Computed values

Task: estimate the one-shot HSE06 on r²SCAN+rVV10 orbitals and geometries result for a free-standing (100) film of 6 cation layers cut from antipolar orthorhombic (Pbca) ZrO2 (indexed on a 10.1 × 5.3 × 5.1 Å cell, at -3% biaxial strain, bare) (remark: this method missed its lab check; it may have no barrier to the lower form; only metastable; the k-mesh can miss a band edge).
Answer: ionisation energy (from the bulk band edge, face with the higher vacuum level) 8.82 eV and ionisation energy (from the bulk band edge, face with the lower vacuum level) 8.79 eV